Computed values

Q: What does GGA-PBEsol give for a Zn monomer on Zr(0001)?
A: The nearest-neighbour distance to Zr at the saddle point for the most facile hop is 2.73 Å, the z_TS − z_top(clean) for the lowest-barrier hop is 2.05 Å and the abs(m_s) of the adatom from Hirshfeld partitioning, saddle point of the lowest-barrier hop is 0.00 μB.